Calculated properties

compound  symmetry  method  lowest optical phonon at the zone centre (negative if imaginary) [cm⁻¹]
CsNa2Sc3Se6  Cm  PET-OMat-S (machine-learned potential)  59.04